DFT results

RPBE//r2SCAN+rVV10 predicts that the reaction 1/2 Br2(g) → Br(surface) on ZrN(100) + 4.8 Br/nm² (adsorbed on the bare surface) (0.84 nm² cell) (remark: not checked against measurements) has a mean reaction energy (from zero up to this coverage) of -2.26 eV and a mean reaction energy (from 2.4 per nm² up to this coverage) of -2.06 eV. HSE06//r2SCAN+rVV10 gives the reaction H(g) → H(surface) on GaAs(110) + 1.5 H/nm² (adsorbed on the bare surface) (1.35 nm² cell) (remark: r2SCAN+rVV10 missed its lab check on metals) a mean reaction energy (from zero up to this coverage) of -2.32 eV. HSE06//r2SCAN+rVV10 predicts that the reaction HF(g) → HF(surface, split or whole) on rearranged form of α-cristobalite SiO2(101) with NH2, after adsorbing 4.9 HF per nm² (1.63 nm² cell) (remark: not checked against measurements; the surface is metastable, as it has a lower form) has a mean reaction energy (from zero up to this coverage) of -1.08 eV and a mean reaction energy (from 3.7 per nm² up to this coverage) of -1.11 eV. RPBE//r2SCAN+rVV10 predicts that the reaction 1/2 F2(g) → F(surface) on F-adsorbed W(100) (θ = 5.0 F/nm², initially adsorbate-free surface) (0.80 nm² cell) (remark: r2SCAN+rVV10 missed its lab check; r2SCAN+rVV10's magnetism here may be an artefact) has a mean reaction energy (from zero up to this coverage) of -4.31 eV and a mean reaction energy (from 2.5 per nm² up to this coverage) of -4.28 eV. RPBE//r2SCAN+rVV10 gives the reaction 1/2 Cl2(g) → Cl(surface) on Cl-adsorbed Ir(100) (θ = 13.6 Cl/nm², initially adsorbate-free surface) (1.18 nm² cell) (remark: r2SCAN+rVV10 missed its lab check; a rebuilt layer, which a real surface needn't reach) a mean reaction energy (from zero up to this coverage) of -0.92 eV and a mean reaction energy (from 10.2 per nm² up to this coverage) of -0.27 eV. RPBE//r2SCAN+rVV10 gives the reaction 1/2 O2(g) → O(surface) on 1.6 O per nm² adsorbed on fully H-capped Ge(111) (one H on every topmost Ge) (1.25 nm² cell) (remark: r2SCAN+rVV10 missed its lab check on metals) a mean reaction energy (from zero up to this coverage) of -2.29 eV and a mean reaction energy (from 0.8 per nm² up to this coverage) of -2.31 eV. HSE06//r2SCAN+rVV10 gives the reaction OH(surface) + HBr(g) → Br(surface) + H2O(g) on rutile SnO2(110) after hydroxylation to 4.7 terminal and 4.7 bridging OH per nm² and Br exchange of 2.3 OH per nm² (1.29 nm² cell) (remark: not checked against measurements; sensitive to the slab's thickness) a mean reaction energy (from zero up to this coverage) of -0.43 eV and a mean reaction energy (from 0.8 per nm² up to this coverage) of -0.41 eV. rev-vdW-DF2//r2SCAN+rVV10 predicts that the reaction H(surface) + HBr(g) → Br(surface) + H2(g) on 4H-SiC(0001) surface with every top-layer Si capped by one H, after 12.2 H per nm² are exchanged for Br (0.98 nm² cell) (remark: r2SCAN+rVV10 missed its lab check on metals; a rebuilt layer, which a real surface needn't reach; on the hexagonally stacked one of this polytype's two terraces) has a mean reaction energy (from zero up to this coverage) of 0.14 eV and a mean reaction energy (from 9.2 per nm² up to this coverage) of 1.47 eV. HSE06//r2SCAN+rVV10 gives the reaction OH(surface) + HBr(g) → Br(surface) + H2O(g) on rearranged form of hydroxylated hexagonal La2O3(0001), with OH, after replacing 10.0 OH per nm² by Br (1.20 nm² cell) (remark: not checked against measurements; a rebuilt layer, which a real surface needn't reach) a mean reaction energy (from 7.5 per nm² up to this coverage) of -0.76 eV. HSE06//r2SCAN+rVV10 predicts that the reaction HF(g) → HF(surface, split or whole) on β-Si3N4(10-10) surface with NH2 and NH densities of 4.5 and 4.5 per nm², after 3.0 HF per nm² were adsorbed (1.32 nm² cell) (remark: not checked against measurements) has a mean reaction energy (from zero up to this coverage) of -1.36 eV and a mean reaction energy (from 1.5 per nm² up to this coverage) of -1.32 eV. rev-vdW-DF2//r2SCAN+rVV10 gives the reaction 1/2 S2(g) → S(surface) on S-adsorbed Rh(111) (θ = 12.1 S/nm², initially adsorbate-free surface) (0.75 nm² cell) (remark: r2SCAN+rVV10 missed its lab check; a rebuilt layer, which a real surface needn't reach; r2SCAN+rVV10's magnetism here may be an artefact) a mean reaction energy (from zero up to this coverage) of -2.10 eV and a mean reaction energy (from 8.0 per nm² up to this coverage) of -1.20 eV. HSE06//r2SCAN+rVV10 predicts that the reaction 1/2 O2(g) → O(surface) on initially bare Si0.5Ge0.5(100), with buckled dimers (p(2×2)), after adsorbing 0.8 O per nm² (1.23 nm² cell) (remark: r2SCAN+rVV10 missed its lab check on metals; a rebuilt layer, which a real surface needn't reach; one random arrangement of the alloy) has a mean reaction energy (from zero up to this coverage) of -3.66 eV. r2SCAN+rVV10 gives the reaction OH(surface) + 1/2 F2(g) → F(surface) + 1/2 O2(g) + 1/2 H2(g) on rearranged form of hydroxylated tetragonal SrTiO3(001), SrO-ended, with OH that bridge two Sr and lattice OH, after replacing 1.7 OH per nm² by F (1.21 nm² cell) (remark: not checked against measurements) a mean reaction energy (from zero up to this coverage) of -1.13 eV. rev-vdW-DF2//r2SCAN+rVV10 gives the reaction NH3(g) → N(surface) + 3/2 H2(g) on InP(110) + 4.1 N/nm² (adsorbed on the bare surface) (1.47 nm² cell) (remark: r2SCAN+rVV10 missed its lab check on metals; a rebuilt layer, which a real surface needn't reach) a mean reaction energy (from zero up to this coverage) of 0.95 eV. RPBE//r2SCAN+rVV10 predicts that the reaction HF(g) → F(surface) + 1/2 H2(g) on F-adsorbed Au(111) (θ = 3.4 F/nm², initially adsorbate-free surface) (0.87 nm² cell) (remark: r2SCAN+rVV10 missed its lab check) has a mean reaction energy (from zero up to this coverage) of 1.39 eV. rev-vdW-DF2//r2SCAN+rVV10 gives the reaction 1/2 F2(g) → F(surface) on initially bare Nb(110), after adsorbing 6.5 F per nm² (0.92 nm² cell) (remark: r2SCAN+rVV10 missed its lab check) a mean reaction energy (from zero up to this coverage) of -4.79 eV and a mean reaction energy (from 4.3 per nm² up to this coverage) of -4.83 eV.